DFT results

Q: What does PBEsol give for a (110) slab of Fe-Co-Ni compound FeCo$_{2}$Ni$_{3}$ [No. 99] (d$_{slab}$ = 5.2 Å)?
A: The γ$_{surf}$ is 2.8 J m⁻².

Task: estimate the MACE-MPA-0 (machine-learned potential) result for the (11-20) surface of NiZnInBi [P3m1] (8.6 Å film).
Answer: γ$_{surf}$ 0.6 J m⁻²

Q: What does LDA give for the (001) surface of rock-salt BaO [Fm-3m] (11.0 Å film) (remark: doubtful: it includes the strain energy of another functional's geometry)?
A: The γ$_{surf}$ is 0.5 J m⁻².

Q: What does PET-OMat-S (machine-learned potential) give for the (10-10) surface of Sc2AlN3 [P-3m1] (5.3 Å film)?
A: The γ$_{surf}$ is 2.3 J m⁻².